{"compound": "GaAs", "system": "S_As-Cu_Ga, q = -1", "method": "r2SCAN", "remark": "such values missed their lab check; one k-point can split like atoms by about 0.3 eV", "initial-state contribution to the As 3d XPS binding-energy shift from the pristine crystal, averaged over 3 atoms 3.0 Å from the defect centre [eV]": -0.70, "initial-state contribution to the As 3d XPS binding-energy shift from the pristine crystal, averaged over 3 atoms 5.0 Å from the defect centre [eV]": -0.08}